Calculated properties

* lithium scandium niobium oxide LiSc<sub>2</sub>NbO<sub>6</sub> (#146), (0001)-plane biaxial strain: +1.5%: LDA strain energy 4.923 meV per atom, ⟨σ<sub>∥</sub>⟩ (tension positive) 4.705 GPa
* Mg<sub>2</sub>SSe (#115), +1.2% uniaxial strain parallel to [001]: PBEsol strain energy 0.275 meV per atom, uniaxial stress (tension positive) 0.315 GPa
* Ga<sub>2</sub>AlBN<sub>4</sub> (#111), (001)-plane biaxial strain: -0.75%: r²SCAN strain energy 1.396 meV per atom, ⟨σ<sub>∥</sub>⟩ (tension positive) -2.882 GPa
* L21 TaFe<sub>2</sub>Al, ε<sub>biax</sub> = +2.4% in the (110) plane, all other strains zero: EAM (force field) strain energy 14.26 meV per atom, ⟨σ<sub>∥</sub>⟩ (tension positive) 6.497 GPa
* MgCd4Se5 (R3m), +2.4% biaxial strain in the (0001) plane, other dimensions held: PET-OMAD-S (machine-learned potential) strain energy 10.87 meV per atom, ⟨σ<sub>∥</sub>⟩ (tension positive) 2.491 GPa
* ScAlCO (#186), +1.6% uniaxial strain parallel to [1-100]: r²SCAN strain energy 2.812 meV per atom, uniaxial stress (tension positive) 4.971 GPa
* RbBrF<sub>6</sub> (#166), (10-10)-plane biaxial strain: +1.5%: r²SCAN strain energy 0.835 meV per atom, ⟨σ<sub>∥</sub>⟩ (tension positive) 0.513 GPa
* TiFe<sub>2</sub>Co<sub>2</sub>Au intermetallic (#44), (001)-plane biaxial strain: -1%: EAM (force field) strain energy 2.020 meV per atom, ⟨σ<sub>∥</sub>⟩ (tension positive) -2.490 GPa
* orthorhombic-II HfO<sub>2</sub>, -3% uniaxial strain parallel to [010]: r²SCAN strain energy 8.469 meV per atom, uniaxial stress (tension positive) -9.275 GPa
* Cd<sub>5</sub>Hg<sub>2</sub>S<sub>6</sub>Se (#44), +1% uniaxial strain parallel to [100]: PET-OMat-S (machine-learned potential) strain energy 0.403 meV per atom, uniaxial stress (tension positive) 0.469 GPa
* molybdenum tungsten oxide Mo<sub>3</sub>WO<sub>12</sub> (#1), (001)-plane biaxial strain: +1.5%: PBEsol strain energy 1.134 meV per atom, ⟨σ<sub>∥</sub>⟩ (tension positive) 0.637 GPa
* CdInGaSe<sub>2</sub>Te<sub>2</sub> (#5), +2.4% uniaxial strain parallel to [001]: PBEsol strain energy 1.539 meV per atom, uniaxial stress (tension positive) 0.693 GPa
* niobium cobalt silicide NbCoSi (#216), uniaxial strain ∥ [111]: +4.5%, transverse dimensions constant: PET-OMat-S (machine-learned potential) strain energy 27.71 meV per atom, uniaxial stress (tension positive) 12.45 GPa
* CdHg4SeTe4 (R3m), +4.5% biaxial strain in the (11-20) plane, other dimensions held: LDA strain energy 44.23 meV per atom, ⟨σ<sub>∥</sub>⟩ (tension positive) 4.378 GPa
* Cd<sub>4</sub>Hg<sub>2</sub>STe<sub>5</sub> (#156), ε<sub>biax</sub> = +2% in the (0001) plane, all other strains zero: Stillinger-Weber (force field) strain energy 8.465 meV per atom, ⟨σ<sub>∥</sub>⟩ (tension positive) 2.028 GPa
* Al<sub>4</sub>P<sub>3</sub>Sb (#38), -1% uniaxial strain parallel to [100]: vdW-DF3-opt2 strain energy 0.802 meV per atom, uniaxial stress (tension positive) -1.125 GPa
* MnCo<sub>2</sub>Al intermetallic (#225), (111)-plane biaxial strain: +2.4%: HSE06 (remark: doubtful) strain energy 10.27 meV per atom, ⟨σ<sub>∥</sub>⟩ (tension positive) 5.636 GPa
* BiSbAlS<sub>4</sub>Br (#8), (001)-plane biaxial strain: -1.6%: MACE-MPA-0+D3(BJ) (machine-learned potential) strain energy 3.213 meV per atom, ⟨σ<sub>∥</sub>⟩ (tension positive) -1.387 GPa
* SnSe2 (I-42d), -3% uniaxial strain along [110]: vdW-DF2 (remark: doubtful: it relaxed to a cell whose proportions differ from the given one's by over 8%) strain energy 1.319 meV per atom, uniaxial stress (tension positive) -0.434 GPa
* scandium nickel silicide Sc<sub>2</sub>Ni<sub>2</sub>Si (#71), (001)-plane biaxial strain: -1.5%: SevenNet-l3i5 (machine-learned potential) strain energy 5.435 meV per atom, ⟨σ<sub>∥</sub>⟩ (tension positive) -3.826 GPa
* SnTaNbO6 (Cm), -0.5% biaxial strain in the (001) plane: PBEsol strain energy 0.458 meV per atom, ⟨σ<sub>∥</sub>⟩ (tension positive) -1.021 GPa
* orthorhombic AgAlO<sub>2</sub>, +3% uniaxial strain parallel to [001]: PBEsol strain energy 4.521 meV per atom, uniaxial stress (tension positive) 3.990 GPa
* t-ZrO<sub>2</sub>, +1% uniaxial strain parallel to [100]: PBEsol strain energy 0.744 meV per atom, uniaxial stress (tension positive) 2.316 GPa
* cesium actinium selenide CsAcSe<sub>2</sub> (#194), (11-20)-plane biaxial strain: +0.8%: PBEsol strain energy 0.850 meV per atom, ⟨σ<sub>∥</sub>⟩ (tension positive) 0.455 GPa